MACE-MPA-0 (machine-learned potential) gives Sc3Zr3FeTe2 (Amm2) a ΔHf of -0.6 eV/atom.
HSE03 gives Sc2GaAl3N6 (C2/m) a calculated E_gap of 2.8 eV.